Simulation summary

HSE06 ΔSCF on r2SCAN+rVV10 geometries gives an N atom (in H3N2; bonded to H and N, and to 2 In of the surface) of the adsorbed product of the step OH* + N2H4 → NHNH2* + H2O on surface-hydroxylated bixbyite-structured In2O3(111) bearing 3.4 bridge-bonded OH per nm² (coverage 0.56 per nm²) (remark: not checked against measurements; the product may have lower forms) a core-level N 1s binding-energy shift (relative to N bonded to 2 H and N in gaseous N2H4) of -2.64 eV.

r2SCAN+rVV10 gives an N atom (in C12H29N3Ta; bonded to 2 C and Ta) of the adsorbed product of the step O-H* + Ta(NtBu)(NEt2)3 → O-Ta(NtBu)(NEt2)2* + HNEt2 on hydroxylated monoclinic HfO2(-111), with 2.3 terminal OH and 2.3 bridging OH per nm² (coverage 0.76 per nm²) (remark: the product may have lower forms) a shortest bond length N-C of 1.47 Å, a longest bond length N-C of 1.48 Å, a bond length N-Ta of 2.02 Å and a height above the adsorbate-free surface's top heavy atom of 2.6 Å.

RPBE gives substitutional silicon paired with substitutional boron (SiGe–BGe) in diamond-cubic Ge (at the measured lattice, charge -1, C3v symmetry, local vibrational mode: the 3rd highest of 4, 2-fold degenerate) a harmonic wavenumber (64-site cell, one k-point) of 351 cm-1.

r2SCAN on HSE06 geometries predicts that Si on Zr's site next to Si on Zr's site in monoclinic ZrO2 (P21/c) (charge -1, spin 1/2, about C1 symmetry) (remark: this charge is never the stable one) has a net spin on all the O atoms of 0.30 electrons, a net spin on all the Si atoms of 0.01 electrons and a net spin on all the Zr atoms of 0.68 electrons.

r2SCAN+rVV10 predicts that the reaction O-Sn(tBu)(NMe2)2* + H2O → O-Sn(tBu)(NMe2)(OH)* + HNMe2 (co-reactant's ligand exchange; following O-H* + Sn(tBu)(NMe2)3 → O-Sn(tBu)(NMe2)2* + HNMe2; the grafted Sn is bonded to one O of the surface) on α-cristobalite SiO2(101) with a single-silanol density of 4.9 nm⁻² (1.63 nm² cell) (remark: this method missed its lab check on barriers) has an activation barrier (from the adsorbed state) of 0.22 eV, a transition-state energy (relative to the separated reactants) of -0.52 eV, a reverse barrier (from the adsorbed products) of 0.29 eV and an overall barrier (largest rise from any state to a later one, desorption included) of 0.73 eV.

G0W0@ωB97X-D3(BJ)//ωB97X-D3(BJ) gives gaseous C6F12O (name: perfluoro(2-methyl-3-pentanone)) a binding energy of occupied level 7 (counted from the highest, with levels of like energy grouped) of 16.7 eV, a binding energy of occupied level 8 (counted from the highest, with levels of like energy grouped) of 17.0 eV, a binding energy of occupied level 9 (counted from the highest, with levels of like energy grouped) of 17.7 eV, a binding energy of occupied level 10 (counted from the highest, with levels of like energy grouped) of 18.0 eV, a binding energy of occupied level 11 (counted from the highest, with levels of like energy grouped) of 18.4 eV and a binding energy of occupied level 12 (counted from the highest, with levels of like energy grouped) of 19.7 eV.

LAK on r2SCAN geometries gives an In atom (bonded to 4 O; to 5 O without the defect; 2.41 Å from the defect) at an O vacancy (charge +2; the missing O was bonded to 2 In and 2 Zn; nearest metals Zn at 2.3 Å, In at 2.4 Å, In at 2.4 Å, Zn at 2.7 Å and In at 3.8 Å) in amorphous oxide of In and Zn in the atomic ratio 5:1 (remark: such values missed their lab check, which had only other elements; a learned potential made the glass) a quadrupole coupling C_Q of ¹¹⁵In of 162 MHz.

r2SCAN+rVV10 gives the reaction SiH2Cl2(g) → SiHCl2* + H* (dissociative adsorption) at two top atoms that face each other across a trough (bare Si and bare Si) on otherwise hydrogen-covered silicon (110) surface (1.25 nm² cell) a Si-Si distance at the transition state (a bond that the reaction forms) of 2.99 Å, a H-Si distance at the transition state (a bond that the reaction forms) of 2.25 Å, a Si-H distance at the transition state (a bond that the reaction breaks) of 1.54 Å and a lower bound on the transition state's imaginary frequency of 237 cm-1.